DFT results

Task: estimate the PBE+D3(BJ) result for ordered Ta0.75Nb0.25S2 in Pmm2 (+1% biaxial strain in the (010) plane) (remark: doubtful).
Answer: electronic density of states near the Fermi level (within about 0.4 eV) 0.632 states/eV per atom

Q: What does PBE+D3(BJ) give for MoS8TaV2 in P-6m2 (+2.25% biaxial strain in the (0001) plane)?
A: The electronic density of states near the Fermi level (within about 0.4 eV) is 0.408 states/eV per atom, the spin polarisation in the vicinity of the Fermi level is -22.02 %, the maximum local spin moment is 0.806 Bohr magnetons, the total energy per atom referenced to zero strain is 12.73 meV per atom and the mean in-plane stress σ∥ (positive = tensile) is 5.152 GPa.